Computed values

TiSb2 [I4/mcm, No. 140], Mg incorporated on the Ti sublattice (MgTi), 1 in 8; WC (remark: doubtful: it includes the strain energy of another functional's geometry); energy of substitution 1.28 eV